DFT results

According to r²SCAN+SOC, a (10-10) slab of Zr$_{3}$Rh$_{2}$PdAl$_{3}$ [P-62m, #189] (12.3 Å slab) (remark: doubtful: it includes the strain energy of another functional's geometry) has a γ$_{surf}$ of 2.18 J/m².